Simulation summary

| crystal | system | theory | remark | result |
|---|---|---|---|---|
| reaction Co(NO)* → Co* + NO* on Co/Si-terminated CoSi(100) precovered with 15.4 Si per nm² | 1.17 nm² of surface per periodic cell | rev-vdW-DF2 | this method missed its lab check on clean surfaces' barriers; the surface itself rearranges; the program warned about an electronic state; the layer rearranges into a higher form than its reference, and a lower one may exist | activation energy (Ea) relative to the adsorbed reactant state 0.84 eV; coverage-induced shift of the transition-state energy from its clean-surface value, both relative to the gas phase -1.00 eV |
| CCCHCHCC(a) → CCHCHCC(a) + C(a) on the molybdenum (110) surface | - | optB88-vdW//rev-vdW-DF2 | the same calculation in rev-vdW-DF2 missed its lab check | activation energy (Ea) relative to the adsorbed reactant state 1.14 eV |
| the reaction Ni(cyclo[CCHCHCHCH])(Cp)* → Ni(Cp)* + cyclo[CCHCHCHCH]* on Al/Ni-terminated NiAl(110) | - | optB88-vdW//rev-vdW-DF2 | the same calculation in rev-vdW-DF2 missed its lab check; the saddle has no imaginary mode on a rigid slab | activation energy (Ea) relative to the adsorbed reactant state 0.37 eV |
| HF dissociation step (HF* → F* + H*) on PtSi(011) with Si termination in the b < a < c setting | - | RPBE//rev-vdW-DF2 | - | activation energy (Ea) relative to the adsorbed reactant state 0.40 eV; transition-state energy relative to the gas-phase reactant 0.35 eV |